Simulation summary

Crystal	Space group	System	Functional	Volume per atom [Å³/atom]
AuAl₈	I4/mmm	+0.75% biaxial strain in the (100) plane	EAM (force field)	17